Computed values

Formula, Space group, System, Theory, Remark, Result
N on O's site in amorphous In-Ga-Zn oxide (In:Ga:Zn = 3:1:1), -, "at an O site originally bonded to Ga at 2.00 Å, In at 2.19 Å, In at 2.32 Å, In at 2.34 Å, Fermi level at the conduction band minimum, against ½N2 and ½O2", r²SCAN, "a learned potential made the glass; not checked against measurements, and a related check on crystals missed; one site in one model", formation energy in charge state +1 5.71 eV; formation energy in charge state -1 4.34 eV
the aqueous cleavage of the Si-N bond of SiH3-NHSiH3 (a cluster model of hydrogen-rich nitride or polysilazane) by OH⁻, -, "3 further explicit waters, etchant at 1 mol/L, associative path", DLPNO-CCSD(T)/CBS//B3LYP-D4 plus ωB97M-V/SMD solvation, this method missed its lab check; the change with temperature is unreliable; ωB97M-V's Si-N barriers are far below those from measured etch rates, log10 of the pseudo-first-order Eyring rate constant per bond in s⁻¹ at 80 °C and 1 mol/L etchant 4.2
AlCu₃, "Pmmn, #59", "Cu_Al-V_Al pair, cell chosen so that a < b", r²SCAN, not checked against measurements; its lowest form is Cu vacancy plus 2 × Cu on Al's site, "E_b (Cu vacancy and 2 × Cu on Al's site, energy cost of separating the pair) 0.07 eV"
gas-phase reaction Al(CH3CH(CH3)O)(CH3)2 + SiH3NHSiH3 → Al(N(SiH3)2)(CH3)2 + CH3CH(CH3)OH, -, second reactant: a molecular model of an imide bridge; surface modeled: silicon nitride, PBE0-D3(BJ)//ωB97X-D3(BJ), not checked against measurements; the saddle lies below the separated products, "Δ‡H at 298 K (singlet PES, referenced to separated reactants) -41.9 kJ/mol"
the gas-phase dissociation YCl3(SMe2)⁺ → YCl3⁺ + Me2S, -, -, ωB97M-V//ωB97X-D3(BJ), not checked against measurements, dissociation energy at 0 K 2.53 eV
Ruddlesden-Popper Sr₂TiO₄ with 1 Sr replaced by Ca per 4 formula units, -, "stress-free, space group Cm, the ideal Ruddlesden-Popper cell's axes a ≤ b, single domain at 0 K and fixed strain", LDA, "the same calculation in r2SCAN+rVV10 missed its lab check; the cell is polar, so this may be a frozen ferroelectric's response", average static dielectric constant 48.7; ε_s along a 66.0; static dielectric tensor component ε_bb 60.8; static relative permittivity along the c axis 19.4
amorphous In-Ga-Zn oxide (In:Ga:Zn = 2:1:3), -, "Zn atom (bonded to 5 O; to 4 O without the defect; 3.22 Å from the defect) at an O vacancy holding one H (charge +1; as H on metal; the missing O was bonded to 2 In and 2 Zn; nearest metals In at 1.9 Å, Zn at 1.9 Å, In at 2.4 Å, Zn at 2.4 Å and Zn at 3.7 Å)", LAK on r2SCAN geometries, such values missed their lab check; a learned potential made the glass, ⁶⁷Zn quadrupolar coupling constant C_Q -18.1 MHz
reaction WH2(cyclo[CCHCHCHCH])(Cp)* → WH2(Cp)* + cyclo[CCHCHCHCH]* on W(110), -, -, r2SCAN+rVV10//rev-vdW-DF2, the same calculation in rev-vdW-DF2 missed its lab check, "E_TS − E_IS, with the adsorbed reactant as initial state 1.18 eV"